Formula  Symmetry  System  Theory  Result  measured
BeCd₃S₄  Pmn2₁  -  r²SCAN  magnetic moment per atom 0.0 μB/atom  -
Cs2MnFe(CN)6  Fm-3m  -  r²SCAN  formation enthalpy -0.3 eV atom⁻¹  -
Na3InO3  P21/c  -  r²SCAN  calculated density 3.70 g/cm³; energy above the lowest-energy combination of other phases 55 meV per atom; energy of cohesion 3.63 eV atom⁻¹  -
Bi₂LaCs₃O₆  P-3m1  -  r2SCAN+rVV10  κ_ph,a (300 K, r2SCAN BTE) 2.36 W/m-K; b-axis κ_l at T = 300 K obtained by solving the BTE with the r²SCAN functional 2.36 W/m-K; κ_L along c at 300 K (r2SCAN-BTE) 1.17 W/m-K; MFP below which phonons contribute 50% of κ_lat at 300 K (r²SCAN, BTE) 30.1 nm; isotopically pure average lattice thermal conductivity at 300 K (r2SCAN, BTE) 1.96 W/m-K; r2SCAN BTE 4ph share of heat-carrying phonon scattering at T = 300 K 8.5 %  -
yttrium(III) telluride (Y₂Te₃)  Fddd  -  derived from AMSET without the carriers' screening of phonons (r2SCAN's bands fitted to HSE06's, with spin-orbit coupling), and from the phonons' Boltzmann equation (r2SCAN+rVV10)  peak n-type ZT at 600 K with the lattice thermal conductivity scaled from 300 K 0.423  -
MgLiBN₂  I-4m2  -  r²SCAN  κ_ph,a (300 K, r2SCAN BTE) 36.85 W/m-K; b-axis κ_l at T = 300 K obtained by solving the BTE with the r²SCAN functional 36.85 W/m-K; κ_L along c at 300 K (r2SCAN-BTE) 28.22 W/m-K; MFP below which phonons contribute 50% of κ_lat at 300 K (r²SCAN, BTE) 81.4 nm; isotopically pure average lattice thermal conductivity at 300 K (r2SCAN, BTE) 34.97 W/m-K; r2SCAN BTE 4ph share of heat-carrying phonon scattering at T = 300 K 12.0 %  -
UGdTe₄  Imm2  -  r²SCAN  V/N 32 Å3/atom  -
La3Au3Bi4  I-43d  -  HSE06  frequency of the highest optical mode at Γ calculated with the HSE06 hybrid functional, neglecting LO–TO splitting 132 1/cm; HSE06 integrated intensity of the strongest infrared band 723 km/mol per formula unit; total IR intensity per unit volume (HSE06) 3.37 km/mol per Å³; fraction of the total IR intensity in the strongest line (HSE06) 77 %; wavenumber of the most intense infrared band calculated with HSE06 111 1/cm  -
SnZn₂S₄  I-42m  -  r²SCAN  formation enthalpy -0.7 eV atom⁻¹  -
Ta5N6  P63/mcm  (11-20) surface  r²SCAN  surface energy per unit area 2.3 J/m2  -
BiNdO₃  R3c  -  HSE06  formation enthalpy -2.2 eV atom⁻¹  -
Ti3GeO  Cmcm  -  r²SCAN  300 K resistivity of 8-nm-wide square nanowires from r2SCAN, corrected for spin-orbit interaction where applicable 52.9 uOhm cm; τ_Drude (300 K, r2SCAN, SOC-corrected where applicable) 12.1 fs; r2SCAN Ziman electron-phonon resistivity at 77 K, SOC-corrected where applicable 4.34 uOhm cm; r2SCAN plasma energy including any spin-orbit correction 2.92 eV; temperature coefficient of the phonon-limited resistivity at 300 K (r2SCAN, with any spin-orbit correction) 0.411 % per K; ρ_max/ρ_min over directions (r2SCAN, SOC-corrected where applicable) 2.28  -
Al₂Te₄O₁₁  P2₁/c  -  DD-RSH-CAM with spin-orbit coupling  calculated difference between the lowest direct and fundamental band gaps (E_dir − E_g) in DD-RSH-CAM 0.07 eV  -
SnInTe₂ (0001)  R-3m  -  r2SCAN+rVV10  surface energy per unit area 0.4 J/m2  -
iron disilicide (FeSi₂)  Cmce  -  Boltzmann equation in r2SCAN  coherence fraction κ_C/(κ_P + κ_C) at 300 K from r2SCAN BTE calculations 2.73 %; highest-to-lowest directional ratio of lattice thermal conductivity κ_l at 300 K obtained by solving the BTE with r2SCAN force constants 1.02; minimum principal component of κ_ph(300 K) from the BTE at the r²SCAN level 26.58 W/m-K; r2SCAN BTE mode-averaged phonon linewidth normalized by frequency at 300 K 0.32 %; mean κ_lat at T = 300 K obtained by solving the phonon Boltzmann equation with r2SCAN force constants 26.91 W/m-K; mean phonon thermal conductivity κ_ph at 300 K and 50 nm grain size calculated with the r2SCAN functional 13.2 W/m-K  thermal conductivity 12.2 W/(m K) (polycrystal, 293 K)
C14 Fe₂Sc (0001)  P6₃/mmc  -  r²SCAN  surface energy per unit area 2.1 J/m2  -